Q: What does r²SCAN ΔSCF on r²SCAN+rVV10 geometries give for a Ti atom (in Cl2Ti; bonded to 2 Cl, and to 3 Ta of the surface) of the adsorbed product of the step TiCl3* → TiCl2* + Cl* (earlier: TiCl4 dissociates at its bond to Cl) on pristine Ta(110) (surface coverage 0.81 nm⁻²) (remark: not checked against measurements; may be in another magnetic state; the product may have lower forms; less sure for a transition metal in a compound)?
A: The initial-state part of the Ti 2p3/2 shift (relative to Ti bonded to 4 Cl in gaseous TiCl4, after adding the adsorbate-free surface's work function) is -2.45 eV.

Q: What does r²SCAN ΔSCF on r²SCAN+rVV10 geometries give for a Ti atom (bonded to 4 I, and to Si of the surface) of intact adsorbed TiI4 on clean (100) surface of silicon with p(2×2) ordering of buckled dimers (surface coverage 0.85 nm⁻²) (remark: not checked against measurements; at best metastable, as a reacted form is lower; about the mean of a spin-split line; less sure for a transition metal in a compound)?
A: The initial-state part of the Ti 2p3/2 shift (relative to Ti bonded to 4 I in gaseous titanium tetraiodide) is -1.27 eV.

Task: estimate the r²SCAN ΔSCF on r²SCAN+rVV10 geometries result for a Ti atom (bonded to 4 F, and to 3 O of the surface) of intact adsorbed TiF4 on bare α-Al2O3(0001) (coverage 0.73 per nm²) (remark: not checked against measurements; partly dissociated, with a bond stretched by over 18%; less sure for a transition metal in a compound).
Answer: initial-state part of the Ti 2p3/2 shift (relative to Ti bonded to 4 F in gaseous TiF4) 0.27 eV

Task: estimate the r²SCAN ΔSCF on r²SCAN+rVV10 geometries result for a surface Ti atom (bonded to 5 O, and to C of the adsorbate; 0.9 Å below the adsorbate-free surface's top heavy atom) beside the adsorbed product of the step ZnEt2 → ZnEt* + Et* on bare TiO2 rutile (110) surface (surface coverage 0.87 nm⁻²) (remark: its lab check passed, but had no case like this; the product may have lower forms; less sure for a transition metal in a compound).
Answer: initial-state part of the Ti 2p3/2 shift (relative to the substrate's own line) -0.64 eV